Computed values

formula	symmetry	system	theory	result
Sc2PtSi3	Fmmm	-	r2SCAN meta-GGA	formation energy -0.92 eV atom⁻¹
In31TiO32	I4mm	-	r2SCAN meta-GGA	net magnetization 0.00 μ_B/atom
HgIn4Te3	P-43m, cubic	V_In⁰ defect, In-rich limit	r2SCAN+rVV10	formation energy 0.63 eV
MnNb2O6	Pbcn	-	r2SCAN+rVV10	largest local moment 4.09 Bohr magnetons; magnetisation μ0M 0.00 T; E(lowest non-FM order) − E(FM) -3 meV per magnetic atom
Sr3Bi2O	Cmcm	(111) surface	r2SCAN meta-GGA	surface formation energy 0.53 J/m²
Ca2MgPd2	Immm, orthorhombic	-	r2SCAN meta-GGA	formation energy -0.66 eV atom⁻¹
Ba3Cr2S6	R-3c, rhombohedral	V_Cr⁰ defect	r2SCAN meta-GGA	ΔM_tot per vacancy 3.44 Bohr magnetons
BaZnIn	Pnma, orthorhombic	-	r2SCAN meta-GGA	crystallographic density Dx 6.06 g cm⁻³; formation energy ΔEcp relative to the most competing phases 45 meV per atom; cohesive energy (E_coh) 2.39 eV atom⁻¹; electronic DOS g(EF) 0.77 per eV per atom